Q: What does HSE06 give for As on N's site next to a vacancy of Ga in wurtzite GaN [P63mc] (net spin 1 μB at charge -2 and 0 μB at charge -3)?
A: The (2-/3-) thermodynamic transition level above the valence band edge is 3.00 eV and the (2-/3-) thermodynamic transition level below the conduction band edge is 0.21 eV.